1. a free-standing (111) film of 8 cation layers cut from monoclinic (P21/c) HfO2, with 4 H2O taken up on each face per 49 Å² cell: r2SCAN on r2SCAN+rVV10 geometries (remark: the same calculation in r2SCAN+rVV10 missed its lab check) surface energy (mean of both faces, relative to the crystal and free H2O at 0 K) -0.19 J/m², energy change from the bare film (per H2O taken up, negative if favorable) -1.272 eV
2. reaction TaI5(g) + 14 AlH(CH3)2(g) → Al3Ta(s) + 15/2 Al(CH3)3(g) + 2 Al(CH3)2I(g) + 3/2 Al(CH3)I2(g) + 7 H2(g): ωB97M-V with measured sublimation enthalpies and rev-vdW-DF2's formation energy of the solid (remark: this method missed its lab check) reaction enthalpy at 298 K -9.86 eV
3. Mg_i in amorphous Ru₃₇Ta₃₇N₂₆, geometry-optimized from the largest cavities, site average: PBEsol on r2SCAN geometries (remark: the same calculation in r2SCAN missed its lab check; a learned potential made the glass; single hops understate the barrier to diffusion) barrier of the easiest single hop 1.72 eV, solution energy at the easiest hop's saddle (against bulk Mg) 2.17 eV
4. aqueous cleavage of the B-O bond of B(OH)2-OSi(OH)3 (a cluster model of borosilicate glass) by NH2OH (by its O), explicit solvation by 3 further H2O, 1 mol dm⁻³ etchant, by an associative mechanism: ωB97M-V/C-PCM//B3LYP-D4 (remark: this method missed its lab check) Gibbs energy of the product complex relative to the separated reactants (25 °C) 15.2 kJ/mol
5. the gas-phase reaction Co(MeCp)(C2H4)2 + NH3 → Co(NH2)(C2H4)2 + MeCpH: transition-state theory on PBE0-D3(BJ) (remark: not checked against measurements; the products need a change of spin; the barrier from the reactants' complex may be much higher) log10 of the rate per molecule in s⁻¹ under 100 Pa of the co-reactant (200 °C) -14.7, log10 of the rate per molecule in s⁻¹ under 100 Pa of the co-reactant (300 °C) -11.5, log10 of the rate per molecule in s⁻¹ under 100 Pa of the co-reactant (400 °C) -9.2
6. Si(100)-(2×1):F with one F on each dimer atom, etch step F(g) → F (on its neighbour Si), with the surface's Si-Si parted (the first reaction of F• near the Si-Si back bond of (*Si)2(*SiF)SiF), simulation cell with a 1.18 nm² cross-section parallel to the surface: rev-vdW-DF2//r2SCAN+rVV10 (remark: not checked against measurements; its electronic state is in doubt) reaction energy (from the separated reactants to the product) -3.55 eV
7. tetragonal HfO₂ in P42/nmc with Al at 6.25% and Sc at 6.25% of the cation sites and O vacancies at 3.12% of the O sites for charge neutrality, zero stress, one Hf₂₈Al₂Sc₂O₆₂ special quasirandom structure (SQS): DFT (PBEsol) (remark: the same calculation in r2SCAN+rVV10 missed its lab check; the tetragonal cell is distorted, and is tetragonal only on average) mean static permittivity (at fixed strain) 28.0, lowest principal static permittivity (at fixed strain) 22.4, middle principal static permittivity (at fixed strain) 28.4, highest principal static permittivity (at fixed strain) 33.3
8. the gas-phase dissociative ionization e⁻ + ZrBr → Zr + Br⁺ + 2 e⁻: CCSD(T)//ωB97X-D3(BJ) (remark: not checked against measurements; includes a large, rough spin-orbit shift; a ground state's spin is unsure; an atom's spin-orbit lowering may be too small) thermochemical threshold energy at 0 K 15.50 eV
9. SiO₂(101) (α-cristobalite, single SiOH: 4.9 nm⁻²), Zr atom (bonded to 4 Cl, and to 2 O of the surface) of intact adsorbed ZrCl4, coverage = 0.61/nm2: r2SCAN ΔSCF on r2SCAN+rVV10 geometries (remark: its lab check passed, but had no case like this; its calibration, in a metal, may not carry over; less sure for a transition metal in a compound) core-level Zr 3d5/2 binding energy (from the vacuum level of the adsorbate-free surface, calibrated to one measured line) 188.15 eV
10. CCC on Rh(111): r2SCAN+rVV10//rev-vdW-DF2 (remark: the same calculation in rev-vdW-DF2 missed its lab check; the slab's lower magnetic state isn't used) formation energy (against CH4(g) and H2(g)) 5.47 eV
11. gas-phase dissociative ionization e⁻ + Ni(EtCp)(OH) → Ni(EtCp) + OH⁺ + 2 e⁻: B2GP-PLYP-D3(BJ)//ωB97X-D3(BJ) (remark: not checked against measurements) thermochemical threshold energy at 0 K 16.49 eV
12. aqueous reaction Si(CH₃)₃-OSi(CH₃)₃ + H₃O⁺ (acid hydrolysis of the Si-O bond), microsolvated by 3 additional H2O, c(etchant) = 1 mol/L, direct path without an adduct: ωB97M-V/SMD//B3LYP-D4 (remark: this method missed its lab check; the change with temperature is unreliable; a structure keeps a stray imaginary mode; probably too high, as the hydronium must stay beside the bond) Gibbs energy barrier at 80 °C (largest rise from the reactants or any minimum reached first) 92.4 kJ/mol, log10 of the Eyring rate per bond in s⁻¹ (80 °C, 1 mol/L of etchant) -0.8, Gibbs energy barrier at 160 °C (largest rise from the reactants or any minimum reached first) 105.2 kJ/mol, log10 of the Eyring rate per bond in s⁻¹ (160 °C, 1 mol/L of etchant) 0.3
13. clean anatase-TiO₂(101) slab, surface Ti atom (bonded to 5 O; 0.9 Å below the surface's top heavy atom; one of 6 alike): PBEsol ΔSCF on r2SCAN+rVV10 geometries (remark: its calibration, in a metal, may not carry over; less sure for a transition metal in a compound) core-level Ti 2p3/2 binding energy (from the vacuum level, calibrated to one measured line) 462.86 eV
14. Mg-doped tetragonal (P42/nmc) Hf₀.₅Zr₀.₅O₂ with Mg on 3.12% of cation sites and compensating vacancies on 1.56% of O sites, epitaxially strained to the (111) plane of the polar phase at -2% biaxial strain, in its own lowest-energy orientation, single Zr₁₆Hf₁₅MgO₆₃ SQS: r2SCAN+rVV10 (remark: the tetragonal cell is distorted, and is tetragonal only on average) volume per cation site 33.34 Å³, mean in-plane stress (positive if tensile) -1.7 GPa
15. Ti-doped tetragonal ZrO₂ (P42/nmc) with 6.25% of the cation sites substituted, epitaxially strained to the (001) plane of the polar phase at 0% biaxial strain, in its own lowest-energy orientation, single Zr₃₀Ti₂O₆₄ SQS: DFT (PBEsol) (remark: the same calculation in r2SCAN+rVV10 missed its lab check) mean static permittivity (at fixed strain) 52.3, static permittivity normal to the film (at fixed strain, with its fourfold axis in the film's plane) 72.0, lowest principal static permittivity (at fixed strain) 19.7, middle principal static permittivity (at fixed strain) 55.0, highest principal static permittivity (at fixed strain) 82.2
16. bare W(110) following fluorine adsorption, 1.2 × 10¹⁴ cm⁻² F added, simulation cell with a 0.85 nm² cross-section parallel to the surface: rev-vdW-DF2//r2SCAN+rVV10 (remark: r2SCAN+rVV10 missed its lab check on level shifts) work function 5.07 eV, change in work function from the unmodified surface 0.07 eV